Calculated properties

compound	case	theory	remark	thermochemical threshold energy at 0 K [eV]
dissociative electron capture by gaseous SnCl₃(OSiH₃) to give SnCl₂(OSiH₃) + Cl⁻	-	B2GP-PLYP-D3(BJ)//ωB97X-D3(BJ)	not checked against measurements	0.04
H-loss channel forming InH₂(CO)⁻ in DEA to gaseous InH₃(CO)	-	B2GP-PLYP-D3(BJ)//ωB97X-D3(BJ)	not checked against measurements	1.62
gas-phase electron–ScCl₂ collision process yielding the ScCl⁺ fragment ion, a neutral Cl atom and 2 free electrons	-	ωB97M-V//ωB97X-D3(BJ)	not checked against measurements	11.44
gas-phase electron–POF₃ collision process yielding the PF₃⁺ fragment ion, a neutral O atom and 2 free electrons	-	PBE0-D3(BJ)//ωB97X-D3(BJ)	not checked against measurements	16.66
the gas-phase dissociative electron attachment e⁻ + SiF2Br → SiFBr + F⁻	-	CCSD(T)//ωB97X-D3(BJ)	not checked against measurements	1.25
the gas-phase ion-pair formation e⁻ + GeH2FCl → GeHFCl⁺ + H⁻ + e⁻	-	PBE0-D3(BJ)//ωB97X-D3(BJ)	not checked against measurements	11.30
gas-phase dissociative ionization e⁻ + HfCp2H2 → HfCpH2 + Cp⁺ + 2 e⁻	-	ωB97M-V//ωB97X-D3(BJ)	not checked against measurements	13.23
the gas-phase dissociative ionization e⁻ + C6H5F → Ph⁺ + F + 2 e⁻	parent molecule: fluorobenzene	r2SCAN-D4//ωB97X-D3(BJ)	-	13.55
gas-phase dissociative ionization e⁻ + Mo(NtBu)2Cl → Mo(NtBu)Cl⁺ + NtBu + 2 e⁻	-	PBE0-D3(BJ)//ωB97X-D3(BJ)	not checked against measurements	11.59
the gas-phase ion-pair formation e⁻ + InHFCl → InFCl⁺ + H⁻ + e⁻	-	CCSD(T)//ωB97X-D3(BJ)	not checked against measurements	10.71
gas-phase ion-pair process e⁻ + In(NCO)₂ → In(NCO)⁺ + NCO⁻ + e⁻	-	r2SCAN-D4//ωB97X-D3(BJ)	not checked against measurements	7.82
O⁻ + C(OH)₂⁺ ion-pair channel of gas-phase CO(OH)₂ under electron impact	parent molecule: carbonic acid	PBE0-D3(BJ)//ωB97X-D3(BJ)	not checked against measurements	14.22
H⁻ + SiH₂(NH₂)⁺ ion-pair channel of gas-phase SiH₃(NH₂) under electron impact	-	r2SCAN-D4//ωB97X-D3(BJ)	not checked against measurements	9.80
gas-phase dissociative electron attachment e⁻ + GaCpMe2 → GaMe2⁻ + Cp	-	ωB97M-V//ωB97X-D3(BJ)	not checked against measurements	1.94
gas-phase dissociative ionization e⁻ + SiHEt3 → SiEt3⁺ + H + 2 e⁻	-	PBE0-D3(BJ)//ωB97X-D3(BJ)	not checked against measurements	9.79
gas-phase dissociative ionization e⁻ + AlH2(vinyl) → AlH(vinyl)⁺ + H + 2 e⁻	-	B2GP-PLYP-D3(BJ)//ωB97X-D3(BJ)	not checked against measurements	10.14